Formula  System  Functional  Remark  Result
the gas-phase ligand exchange ScBr3 + AlH3 → ScHBr2 + AlH2Br  -  PBE0-D3(BJ)//ωB97X-D3(BJ)  not checked against measurements  ΔH$_{rxn}$ at 298 K 61.2 kJ mol⁻¹
gas-phase reaction SiF3(NHiPr) → SiHF3 + HN=CMe2  -  PBE0-D3(BJ)  not checked against measurements  enthalpy of reaction at 298 K 162.6 kJ mol⁻¹; reaction entropy change at 298 K, 1 bar 160 J/(mol K)
the gas-phase reaction HF + cyclo[CH2SiH2CH2SiH2] → CH3SiH2CH2SiH2F  second reactant: a molecular model of a carbosilane ring of two Si; surface modeled: a low-k organosilicate  PW6B95-D3(BJ)//ωB97X-D3(BJ)  not checked against measurements  ΔH$_{rxn}$ at 298 K -210.1 kJ mol⁻¹
gas-phase reaction Mo(NtBu)2(OtBu)2 → Mo(NtBu)2(OH)(OtBu) + Me2C=CH2  -  ωB97M-V//PBE0-D3(BJ)  not checked against measurements  enthalpy of reaction at 298 K 75.7 kJ mol⁻¹; Gibbs energy change on reaction at 298 K and 1 bar 16 kJ mol⁻¹; Gibbs energy change on reaction at 500 K and 1 bar -27 kJ mol⁻¹; Gibbs energy change on reaction at 700 K and 1 bar -70 kJ mol⁻¹
the gas-phase reaction HfCl4 + Si(OCH3)(OSiH3)3 → Hf(OSi(OSiH3)3)Cl3 + CH3Cl  second reactant: a molecular model of a methoxy group; surface modeled: silica  PW6B95-D3(BJ)//ωB97X-D3(BJ)  not checked against measurements  ΔH$_{rxn}$ at 298 K -41.9 kJ mol⁻¹
gas-phase reaction cyclo[CH(SiI3)CHCHCHCH] → cyclo[CHCHCHCHCHI] + SiI2  -  PBE0-D3(BJ)  not checked against measurements  enthalpy of reaction at 298 K 287.7 kJ mol⁻¹; ΔS at 298 K and 1 bar 189 J/(mol K)
gas-phase reaction Al(CH3CH(CH3)O)I2 → Al(CH3CH(CH3)O)I + I  -  ωB97M-V//PBE0-D3(BJ)  not checked against measurements  enthalpy of reaction at 298 K 330.1 kJ mol⁻¹
the gas-phase reaction IrO3 → IrO2 + O  -  PBE0-D3(BJ)  not checked against measurements  enthalpy of reaction at 298 K 415.4 kJ mol⁻¹; ΔS at 298 K and 1 bar 130 J/(mol K)
gas-phase reaction Ni(Me-amd)2 → Ni(Me-amd)(CH3) + CH3NCNCH3  Me-amd: N,N'-dimethylacetamidinate  PBE0-D3(BJ)  not checked against measurements; a ground state's spin is unsure  enthalpy of reaction at 298 K 235.8 kJ mol⁻¹; ΔS at 298 K and 1 bar 235 J/(mol K)
gas-phase reaction Al(CH3)3 → Al(CH3)2 + CH3  -  PBE0-D3(BJ)  not checked against measurements  enthalpy of reaction at 298 K 332.1 kJ mol⁻¹; ΔS at 298 K and 1 bar 144 J/(mol K)
oxidative addition (OA) of gaseous NH$_{3}$ to gaseous Ir(acac)(CO)$_{2}$ giving gaseous IrH(acac)(NH$_{2}$)(CO)$_{2}$  acac: acetylacetonate  PBE0-D3(BJ)//ωB97X-D3(BJ)  the same calculation in ωB97M-V missed its lab check on transition metals' reaction enthalpies; the path may end in a higher isomer of the product  ΔH$_{rxn}$ at 298 K 93.2 kJ mol⁻¹
gas-phase reaction SnH3(tBu) → SnH2 + isobutane  -  ωB97M-V//PBE0-D3(BJ)  not checked against measurements  enthalpy of reaction at 298 K 48.5 kJ mol⁻¹; Gibbs energy change on reaction at 298 K and 1 bar 2 kJ mol⁻¹; Gibbs energy change on reaction at 500 K and 1 bar -29 kJ mol⁻¹; Gibbs energy change on reaction at 700 K and 1 bar -58 kJ mol⁻¹
gas-phase reaction Y(OMe)3 + H2O → Y(OH)(OMe)2 + MeOH  -  ωB97M-V//PBE0-D3(BJ)  not checked against measurements  enthalpy of reaction at 298 K 3.9 kJ mol⁻¹; Gibbs energy change on reaction at 298 K and 1 bar 3 kJ mol⁻¹; Gibbs energy change on reaction at 500 K and 1 bar 0.0 kJ mol⁻¹; Gibbs energy change on reaction at 700 K and 1 bar -3 kJ mol⁻¹
gas-phase reaction Ni(dmamp)2 + H2 → NiH(dmamp) + Hdmamp  dmamp: 1-dimethylamino-2-methyl-2-propoxo  ωB97M(2)//PBE0-D3(BJ)  not checked against measurements; far from the other functionals; a ground state's spin is unsure  enthalpy of reaction at 298 K 218.1 kJ mol⁻¹
gas-phase protolysis Rh(acac)(cod) + HCOOH → Rh(HCOO)(cod) + Hacac  Hacac: acetylacetone (enol), acac: acetylacetonate, cod: 1,5-cyclooctadiene  PBE0-D3(BJ)//ωB97X-D3(BJ)  the same calculation in ωB97M-V missed its lab check on transition metals' reaction enthalpies  ΔH$_{rxn}$ at 298 K 38.0 kJ mol⁻¹
the gas-phase reaction CH3C(CH2)OH → CH2CCH2 + H2O  -  ωB97M(2)//PBE0-D3(BJ)  not checked against measurements  enthalpy of reaction at 298 K 123.2 kJ mol⁻¹
gas-phase reaction MoCl5 + Si(OCH3)(OSiH3)3 → Mo(CH3O)Cl4 + SiCl(OSiH3)3  second reactant: a molecular model of a methoxy group; surface modeled: silica  ωB97M-V//ωB97X-D3(BJ)  not checked against measurements  ΔH$_{rxn}$ at 298 K -29.3 kJ mol⁻¹; reaction Gibbs energy Δ$_{r}$G at 100 °C and 1 bar -34.1 kJ mol⁻¹; reaction Gibbs energy Δ$_{r}$G at 200 °C and 1 bar -35.3 kJ mol⁻¹; reaction Gibbs energy Δ$_{r}$G at 300 °C and 1 bar -36.4 kJ mol⁻¹; reaction Gibbs energy Δ$_{r}$G at 400 °C and 1 bar -37.6 kJ mol⁻¹
the gas-phase reaction TaCl4(NEt2) → TaHCl4 + EtN=CHMe  -  CCSD(T)//PBE0-D3(BJ)  not checked against measurements  enthalpy of reaction at 298 K 201.0 kJ mol⁻¹
gas-phase reaction RuH2(CO)4 + NH3 → RuH(NH2)(CO)4 + H2  -  ωB97M-V//PBE0-D3(BJ) in PySCF  not checked against measurements  enthalpy of reaction at 298 K 100.7 kJ mol⁻¹
gas-phase reaction B(NEt2)3 + H2O → B(NEt2)2(OH) + HNEt2  -  ωB97M-V//PBE0-D3(BJ)  not checked against measurements  enthalpy of reaction at 298 K -30.4 kJ mol⁻¹; Gibbs energy change on reaction at 298 K and 1 bar -46 kJ mol⁻¹; Gibbs energy change on reaction at 500 K and 1 bar -59 kJ mol⁻¹; Gibbs energy change on reaction at 700 K and 1 bar -72 kJ mol⁻¹
gas-phase reaction BH2(NMe2) → BH + HNMe2  -  ωB97M-V//PBE0-D3(BJ)  not checked against measurements  enthalpy of reaction at 298 K 511.4 kJ mol⁻¹; Gibbs energy change on reaction at 298 K and 1 bar 466 kJ mol⁻¹; Gibbs energy change on reaction at 500 K and 1 bar 434 kJ mol⁻¹; Gibbs energy change on reaction at 700 K and 1 bar 403 kJ mol⁻¹
the gas-phase oxidative addition Ru(CO)4 + H2O → RuH(OH)(CO)4  -  r2SCAN-D4//ωB97X-D3(BJ)  the same calculation in ωB97M-V missed its lab check on transition metals' reaction enthalpies  ΔH$_{rxn}$ at 298 K -30.2 kJ mol⁻¹
gas-phase reaction Hf(NMe2)3(OiPr) → HfH(NMe2)3 + Me2CO  -  PBE0-D3(BJ)  not checked against measurements  enthalpy of reaction at 298 K 218.2 kJ mol⁻¹; reaction entropy change at 298 K, 1 bar 166 J/(mol K)
gas-phase reaction Hf(N(CH3)2)4 → Hf(N(CH3)2)3 + N(CH3)2  -  optB88-vdW//PBE0-D3(BJ)  not checked against measurements  enthalpy of reaction at 298 K 375.5 kJ mol⁻¹